First-principles data

H2O* → OH* + H* on Mo(110) precovered with 5.3 Cl/nm², slab area 1.12 × 10⁻¹⁴ cm² per cell | RPBE//rev-vdW-DF2 (remark: not checked against measurements) | energy change of the surface reaction, each species adsorbed on its own: -0.86 eV
initially bare Rh(111), after adsorbing 16.1 S per nm², 0.75 nm² cell | r2SCAN+rVV10 (remark: a rebuilt layer, which a real surface needn't reach; r2SCAN+rVV10's magnetism here may be an artefact) | number of broken back bonds per cell: 38
rutile TiO2 with 1 Ti replaced by B and 1 by Ta in a supercell of 16 formula units, energetically preferred among sampled configurations, mechanically free, P1 structure | DD-PBE0 on r2SCAN+rVV10 geometries (remark: not checked against measurements; the rutile cell can't hold a distortion that may lower it) | computed E_gap: 3.25 eV
carbon on the oxygen site with added hydrogen near the interface of a-Al2O3 on a-InGa3Zn2O8, in the amorphous InGa3Zn2O8, 1.0 Å away from interface 1 | HISS (remark: one site in one model; shallow levels aren't counted; the passivant doesn't stay bonded at the defect; includes a wider rearrangement of the stack; its depth differs with its charge) | stable charge state at the VBM of amorphous InGa3Zn2O8: 7 e | most stable charge state when EF lies at the CBM of a-InGa3Zn2O8: -1 e
chlorinated α-Al2O3(0001), with 5.1 terminal Cl and 5.1 bridging OH per nm², N atom (in C9H24HfN3; bonded to 2 C and Hf) of the adsorbed product of the step O-H* + Hf(NEtMe)4 → O-Hf(NEtMe)3* + HNEtMe, coverage 0.73 per nm² | PBEsol ΔSCF on r2SCAN+rVV10 geometries (remark: not checked against measurements; the product may have lower forms) | binding-energy offset of the N 1s photoemission line from that of N bonded to one Hf and 2 C in Hf(NMeEt)4 gas: 1.96 eV
α-AlF3(01-12) at the hexacoordinated surface site, reaction Al(acac)* + F* + Sn(acac)2(g) → Al(acac)2* + SnF(acac)(g) at a top Al atom (originally bonded to 6 F), periodic surface cell, 1.92 nm² in area | ωB97M-V//r2SCAN+rVV10 (remark: not checked against measurements; a state may be metastable) | ligand-uptake reaction energy: -0.40 eV
amorphous ternary oxide containing indium and gallium in a mole ratio of 2 to 1, Ga atom (bonded to 5 O; 2.46 Å from the defect) at an O vacancy holding one H (charge +1; as H on metal; the missing O was bonded to 2 In and 2 Ga; nearest metals Ga at 2.0 Å, In at 2.0 Å, In at 2.2 Å, Ga at 2.5 Å and Ga at 3.7 Å) | r²SCAN (remark: such values missed their lab check; a learned potential made the glass) | ⁷¹Ga quadrupole coupling C_Q (eQV_zz/h): 18.6 MHz | EFG asymmetry parameter η: 0.31
elementary step SiCl4* → SiCl3* + Cl* on Mo3Si(110) (Si termination) with PF3 pre-adsorbed at 3.7 per nm², slab area 1.35 × 10⁻¹⁴ cm² per cell | RPBE//rev-vdW-DF2 (remark: a lower path may have been missed; DFT didn't follow the whole path) | TS energy vs. gas-phase reactant: 2.05 eV
GaAs, Si_As–V_Ga, charge -1, spin 1/2, about Cs symmetry, nucleus: As with 4 Ga at 2.45 to 2.47 Å, 3.99 Å from the atom with the most spin, mean of 2 alike | DD-PBE0 on HSE06 geometries (remark: this charge is never the stable one) | ⁷⁵As nuclear quadrupole coupling constant: 16.4 MHz | local spin population from Voronoi analysis: 0.044 electrons
gaseous Co(SiCl3)(CO)3, name: tricarbonyl(trichlorosilyl)cobalt | G0W0@ωB97X-D3(BJ)//ωB97X-D3(BJ) (remark: not checked against measurements) | binding energy of occupied level 13, counted from the highest, with levels of like energy grouped: 15.3 eV | binding energy of occupied level 14, counted from the highest, with levels of like energy grouped: 16.1 eV | binding energy of occupied level 15, counted from the highest, with levels of like energy grouped: 16.2 eV | binding energy of occupied level 16, counted from the highest, with levels of like energy grouped: 16.8 eV | binding energy of occupied level 17, counted from the highest, with levels of like energy grouped: 17.8 eV | binding energy of occupied level 18, counted from the highest, with levels of like energy grouped: 19.2 eV
bixbyite In2O3, Mo_In–O_i, charge 0, spin 1/2, on the In site with 6 O at a mean 2.19 Å, about C1 symmetry, nucleus: In with 6 O at 2.13 to 2.31 Å, 3.31 Å from the atom with the most spin | DD-PBE0 on HSE06 geometries (remark: the isotropic part lacks core polarization) | ¹¹⁵In isotropic hyperfine constant: 203 MHz | ¹¹⁵In dipolar hyperfine coupling T (A∥ = A_iso + 2T): 4.82 MHz
single W adatom on the Cu_0.75Ga_0.25 top layer of Cu(100) | transition-state theory on PBEsol with r2SCAN+rVV10's prefactor (remark: not checked against measurements; the adatom is metastable, as it's lower once it enters or rearranges the surface; functionals disagree on its spin; the added element's arrangement is assumed; the prefactor is assumed, and may be tenfold off) | rate per path of the adatom exchange mechanism with a surface-layer atom at 25 °C: 2.1e+07 s⁻¹ | rate per path of the adatom exchange mechanism with a surface-layer atom at 100 °C: 2.1e+08 s⁻¹ | rate per path of the adatom exchange mechanism with a surface-layer atom at 250 °C: 3.1e+09 s⁻¹ | rate per path of the adatom exchange mechanism with a surface-layer atom at 400 °C: 1.3e+10 s⁻¹
amorphous In-Ga-Zn-O (In:Ga:Zn = 2:3:1), Ga atom (bonded to 5 O; to 4 O without the defect; 2.44 Å from the defect) at interstitial H (charge -1; as a hydroxyl; nearest metals Ga at 2.4 Å, Zn at 2.6 Å, In at 2.8 Å, Ga at 3.0 Å and Ga at 3.1 Å) | r²SCAN (remark: not checked against measurements; a learned potential made the glass; metals trap two of the electrons, and in HSE06 such forms are almost never as stable as charge +1; includes a lasting rearrangement of the glass; without the cell's charged background, about 0.2 eV higher per unit of positive charge; with the core hole its sign may differ) | Ga 1s binding energy shift in the initial-state approximation, relative to the Ga mean in the pristine film: 0.01 eV | ΔEB(Ga 1s, initial state) with respect to the same site in the defect-free cell: -0.11 eV
reaction NH3* + I* → NH2* + HI* on Al/Cu-terminated η2-CuAl(001) (axes b < c < a) | optB88-vdW//rev-vdW-DF2 (remark: the same calculation in rev-vdW-DF2 missed its lab check; a lower minimum lies just before the saddle) | transition-state energy relative to the separately adsorbed reactants: 1.94 eV
dimerized Si(100) (2×1) with a monolayer of F, one on each dimer atom, C atom (bonded to 3 H and N; C-N 1.45 Å; one of 4 alike) of intact adsorbed ZrCp(NMe2)3, coverage = 0.85/nm2 | PBEsol ΔSCF on r2SCAN+rVV10 geometries (remark: not checked against measurements; at best metastable, as a reacted form is lower) | C 1s core-level shift relative to C bonded to 3 H and N in gas-phase ZrCp(NMe2)3: 0.62 eV
Co(iPr-amd)2 adsorbed on Co/Si-terminated CoSi(100) precovered with 2.6 CH3 per nm², 1.56 nm² cell, iPr-amd: N,N'-diisopropylacetamidinate | rev-vdW-DF2 (remark: this method missed its lab check on clean surfaces; a bond is so stretched that an adsorbate may be little more than its pieces) | binding energy to the surface (negative if bound): -3.28 eV